First-principles data

A surface F atom (bonded to Hf, and to Zr of the adsorbate; 0.1 Å below the adsorbate-free surface's top heavy atom) beside intact adsorbed ZrCl4 on fluorinated m-HfO2(-111) at a coverage of 18.3 F atoms nm⁻² (coverage 0.76 per nm²) was studied in PBEsol ΔSCF on r2SCAN+rVV10 geometries (remark: its lab check passed, but had no case like this; the surface is metastable, as it has a lower form; partly dissociated, with a bond stretched by over 18%), where its core-level F 1s binding energy (from the vacuum level of the adsorbate-free surface, calibrated to one measured line) equals 692.26 eV.